DFT results

| crystal | method | volume per atom [Å3/atom] |
|---|---|---|
| rock-salt LaBi | GGA-PBEsol | 35 |